Simulation summary

InAs (space group F-43m), perfect 0° (screw) dislocation, Burgers vector 1/2⟨110⟩, line along ⟨110⟩, core structure: glide set, reconstructed with a double period, dipole array with cores 21 Å apart by r²SCAN (remark: not checked against measurements) => minimum indium-arsenic bond length at the dislocation core 2.60 Å, d_max(In–As) at the core 2.79 Å, homonuclear As-As bond length at the core 2.54 Å, homonuclear In-In bond length at the core 2.95 Å